Relaxed structures from a DFT study of interstitial B at the Σ5 (310)[001] symmetric tilt grain boundary in fluorite NiSi2

They can include metastable forms and reference structures, such as a clean host or a free molecule. Learned potentials proposed many of the starting structures, and made any amorphous part.

A slab (1 B, 56 Ni and 112 Si atoms), relaxed in r2SCAN with the first 26 atoms held:
169
Lattice="5.3861 8.5162 0 -5.3861 8.5162 0 0 0 37.64" pbc="T T F"
Ni -0.23 6.217 18.13
Ni -0.23 14.733 18.13
Si -4.056 10.479 18.212
Si 1.33 10.479 18.212
Si -1.439 10.577 18.234
Si 3.947 10.577 18.234
Si -1.525 4.531 19.101
Si -1.525 13.046 19.101
Si 1.354 4.805 19.171
Ni -2.628 8.946 19.198
Ni 2.758 8.946 19.198
Si 1.354 13.321 19.171
Ni -4.043 7.02 19.839
Si -1.496 6.996 19.829
Ni 1.343 7.019 19.839
Si 3.89 6.996 19.829
Si 0.082 2.97 19.974
Si 0.082 11.487 19.974
Ni -2.606 5.163 21.07
Ni 2.78 5.162 21.07
Si -3.947 8.991 21.174
Si 1.439 8.991 21.174
Si -1.452 9.127 21.224
Si 3.934 9.127 21.224
Ni 0.034 2.175 22.011
Ni 0.034 10.691 22.011
Si 2.327 12.506 6.517
Si 2.497 4.54 6.636
Si 1.296 2.573 7.269
Si -1.066 3.21 7.561
Si 0.582 11.248 7.59
Si -0.945 13.046 8.035
Si 0.736 5.068 8.057
Si 1.54 14.128 8.138
Ni -0.148 1.114 8.176
Ni -1.549 5.38 8.295
B -0.041 9.445 8.423
Si -1.475 7.791 8.789
Si -4.116 7.947 8.764
Si 3.782 7.951 8.85
Si 1.32 7.946 8.95
Ni 2.412 12.043 9.031
Ni -2.855 12.059 8.999
Ni -0.205 14.658 9.641
Si -1.456 10.364 9.739
Si 1.195 1.912 9.813
Si 3.895 10.432 9.802
Ni 0.011 6.282 9.882
Si 1.167 10.381 9.899
Si -1.489 4.548 10.545
Si 1.239 4.496 10.628
Ni -2.84 8.693 10.609
Si -1.498 12.991 10.6
Si 1.15 13.025 10.642
Ni 2.577 8.81 10.786
Si -4.222 7.027 11.374
Si 3.92 7.051 11.373
Ni -0.131 2.82 11.5
Si -1.46 7.06 11.452
Si 1.25 7.098 11.533
Ni -0.179 11.294 11.532
Ni -2.848 5.38 12.317
Ni 2.593 5.38 12.343
Si -4.166 9.606 12.3
Si -1.517 9.591 12.3
Si 1.203 9.635 12.407
Si 3.923 9.666 12.375
Si -1.495 3.682 13.134
Si 1.228 3.681 13.146
Ni -0.141 16.428 13.12
Ni -0.164 7.936 13.194
Si -1.495 12.179 13.177
Si 1.21 12.185 13.159
Si -1.519 6.249 14.011
Si 1.216 6.255 14.012
Si 3.901 6.252 14.019
Ni -2.837 10.478 14.012
Si 1.211 14.767 14.007
Ni 2.568 10.515 14.064
Ni -0.135 4.547 14.796
Si -4.191 8.787 14.846
Ni -0.131 13.052 14.821
Si -1.482 8.802 14.891
Si 1.197 8.81 14.883
Si 3.922 8.797 14.859
Si -1.454 2.866 15.704
Si 1.204 2.857 15.687
Ni -2.87 7.132 15.728
Ni 2.528 7.14 15.715
Si -1.467 11.362 15.686
Si 1.211 11.381 15.718
Ni -0.099 1.145 16.535
Si -1.502 5.409 16.484
Si 1.183 5.409 16.518
Si -1.502 13.927 16.486
Si 1.184 13.922 16.528
Ni -0.105 9.672 16.555
Ni -2.833 12.251 17.322
Ni 2.56 12.258 17.343
Si -1.479 7.993 17.39
Si 3.912 7.995 17.389
Si -4.138 7.94 17.601
Si 1.251 7.939 17.599
Si -4.003 6.657 22.083
Si 1.383 6.657 22.082
Si -1.302 6.675 22.177
Si 4.084 6.674 22.176
Si -1.336 3.992 22.71
Si 1.429 3.996 22.71
Si -1.335 12.508 22.71
Si 1.429 12.513 22.71
Ni -2.645 8.307 23.074
Ni 2.741 8.306 23.074
Ni 0.05 5.702 23.704
Si -4.003 10.021 23.746
Si 1.383 10.02 23.746
Ni 0.05 14.219 23.704
Si -1.296 10.025 23.769
Si 4.09 10.024 23.768
Si -4.013 7.399 24.641
Si 1.373 7.399 24.641
Ni -2.651 11.72 24.561
Ni 2.735 11.719 24.56
Si -1.278 7.413 24.668
Si 4.108 7.413 24.668
Ni 0.055 0.623 25.442
Si 1.382 4.85 25.398
Si -1.29 4.851 25.392
Ni 0.054 9.139 25.443
Si -1.29 13.368 25.393
Si 1.382 13.365 25.398
Si -1.313 2.313 26.28
Si 1.408 2.314 26.28
Ni -2.649 6.515 26.29
Ni 2.737 6.516 26.29
Si -1.313 10.829 26.28
Si 1.408 10.83 26.28
Ni 0.044 3.988 27.087
Si -3.963 8.264 27.103
Si -1.329 8.265 27.104
Si 1.424 8.265 27.103
Si 4.058 8.265 27.104
Ni 0.044 12.504 27.087
Ni -2.643 9.94 27.924
Ni 2.743 9.941 27.924
Si -1.293 5.669 27.983
Si 1.383 5.668 27.982
Si -1.293 14.185 27.983
Si 1.383 14.184 27.983
Ni 0.045 7.409 28.638
Ni 0.045 15.925 28.638
Si -1.333 3.155 28.885
Si 1.426 3.152 28.878
Si -1.333 11.67 28.885
Si 1.426 11.668 28.879
Ni -2.649 4.889 29.62
Ni 2.737 4.889 29.619
Si -3.996 9.031 29.715
Si -1.296 9.033 29.721
Si 1.39 9.032 29.715
Si 4.09 9.034 29.721
Ni 0.049 2.18 30.316
Ni 0.049 10.697 30.316
Si -1.155 6.486 30.468
Si 1.248 6.485 30.469
Si -1.157 15.003 30.468
Si 1.246 15 30.469
Ni -2.648 7.993 31.14
Ni 2.738 7.996 31.14

A slab (56 Ni and 112 Si atoms), relaxed in r2SCAN with the first 26 atoms held:
168
Lattice="5.3861 8.5162 0 -5.3861 8.5162 0 0 0 37.64" pbc="T T F"
Ni -0.23 6.217 18.13
Ni -0.23 14.733 18.13
Si -4.056 10.479 18.212
Si 1.33 10.479 18.212
Si -1.439 10.577 18.234
Si 3.947 10.577 18.234
Si -1.525 4.531 19.101
Si -1.525 13.046 19.101
Si 1.354 4.805 19.171
Ni -2.628 8.946 19.198
Ni 2.758 8.946 19.198
Si 1.354 13.321 19.171
Ni -4.043 7.02 19.839
Si -1.496 6.996 19.829
Ni 1.343 7.019 19.839
Si 3.89 6.996 19.829
Si 0.082 2.97 19.974
Si 0.082 11.487 19.974
Ni -2.606 5.163 21.07
Ni 2.78 5.162 21.07
Si -3.947 8.991 21.174
Si 1.439 8.991 21.174
Si -1.452 9.127 21.224
Si 3.934 9.127 21.224
Ni 0.034 2.175 22.011
Ni 0.034 10.691 22.011
Si 2.573 12.803 6.472
Si 2.493 4.562 6.628
Si 1.329 2.568 7.28
Si 0.713 11.635 7.428
Si -1.048 3.177 7.581
Si 0.725 5.014 8.053
Si -1.003 13.21 8.07
Ni -0.117 1.108 8.185
Ni -1.557 5.395 8.278
Si 1.52 14.017 8.257
Si -4.14 7.941 8.846
Si -1.655 7.791 8.875
Si 3.827 7.948 8.879
Si 1.424 7.953 8.94
Ni -2.823 12.041 8.999
Ni 2.46 12.029 9.068
Si 1.069 10.268 9.529
Si -1.486 10.226 9.608
Ni -0.176 14.72 9.696
Ni 0.015 6.337 9.816
Si -4.168 10.423 9.842
Si 3.919 10.427 9.817
Si -1.468 4.57 10.546
Si 1.25 4.525 10.605
Si -1.469 12.979 10.588
Ni -2.911 8.68 10.736
Si 1.161 12.998 10.655
Ni 2.618 8.818 10.803
Si -1.465 7.055 11.445
Si 3.938 7.066 11.427
Ni -0.156 11.227 11.433
Ni -0.111 2.852 11.505
Si -4.249 7.014 11.463
Si 1.262 7.11 11.493
Ni -2.842 5.365 12.324
Ni 2.607 5.382 12.322
Si -1.508 9.588 12.301
Si -4.19 9.625 12.359
Si 1.215 9.625 12.374
Si 3.931 9.683 12.381
Si -1.489 3.68 13.148
Si 1.213 12.141 13.118
Si -1.475 12.15 13.116
Si 1.246 3.694 13.152
Ni -0.152 7.913 13.185
Ni -0.157 16.444 13.186
Si -1.514 6.243 14.016
Si 1.226 6.245 14.005
Si 3.892 6.25 14.028
Ni -2.816 10.493 14.027
Si 1.217 14.768 14.015
Ni 2.57 10.507 14.073
Ni -0.127 4.542 14.804
Ni -0.127 13.035 14.778
Si -4.18 8.797 14.867
Si -1.472 8.798 14.878
Si 1.201 8.802 14.866
Si 3.907 8.798 14.89
Si -1.454 2.865 15.704
Si 1.213 2.86 15.692
Ni -2.862 7.133 15.732
Ni 2.519 7.13 15.728
Si -1.457 11.365 15.691
Si 1.213 11.379 15.713
Ni -0.095 1.153 16.545
Si -1.496 5.409 16.485
Si 1.182 5.406 16.525
Si -1.496 13.917 16.475
Si 1.182 13.917 16.515
Ni -0.098 9.667 16.55
Ni -2.828 12.252 17.328
Ni 2.558 12.261 17.341
Si -1.475 7.994 17.391
Si 3.912 7.995 17.391
Si -4.134 7.94 17.602
Si 1.249 7.937 17.599
Si -4.004 6.657 22.082
Si 1.383 6.656 22.082
Si -1.303 6.676 22.176
Si 4.084 6.674 22.176
Si -1.336 3.991 22.71
Si 1.429 3.997 22.71
Si -1.336 12.508 22.71
Si 1.429 12.513 22.71
Ni -2.646 8.307 23.074
Ni 2.741 8.306 23.073
Ni 0.049 5.703 23.704
Si -4.003 10.02 23.746
Si 1.383 10.02 23.745
Ni 0.049 14.218 23.705
Si -1.296 10.025 23.768
Si 4.09 10.024 23.768
Si -4.014 7.399 24.641
Si 1.372 7.399 24.64
Ni -2.652 11.72 24.561
Ni 2.735 11.719 24.561
Si -1.279 7.412 24.668
Si 4.108 7.412 24.668
Ni 0.054 0.623 25.442
Si 1.382 4.85 25.398
Si -1.29 4.851 25.392
Ni 0.053 9.139 25.442
Si -1.29 13.368 25.393
Si 1.382 13.365 25.398
Si -1.314 2.313 26.279
Si 1.407 2.314 26.28
Ni -2.65 6.515 26.29
Ni 2.736 6.516 26.29
Si -1.314 10.829 26.28
Si 1.407 10.83 26.28
Ni 0.043 3.988 27.086
Si -3.963 8.264 27.103
Si -1.329 8.264 27.103
Si 1.423 8.264 27.103
Si 4.057 8.265 27.104
Ni 0.044 12.504 27.087
Ni -2.643 9.94 27.924
Ni 2.742 9.94 27.924
Si -1.294 5.668 27.983
Si 1.382 5.668 27.982
Si -1.294 14.184 27.983
Si 1.382 14.184 27.983
Ni 0.044 7.409 28.638
Ni 0.044 15.925 28.638
Si -1.334 3.154 28.884
Si 1.425 3.151 28.878
Si -1.334 11.67 28.884
Si 1.425 11.668 28.878
Ni -2.65 4.889 29.619
Ni 2.736 4.889 29.619
Si -3.997 9.031 29.714
Si -1.297 9.033 29.721
Si 1.389 9.032 29.714
Si 4.09 9.033 29.72
Ni 0.048 2.18 30.316
Ni 0.048 10.696 30.316
Si -1.157 6.486 30.468
Si 1.246 6.484 30.468
Si -1.158 15.003 30.468
Si 1.246 15 30.469
Ni -2.649 7.995 31.139
Ni 2.737 7.996 31.139
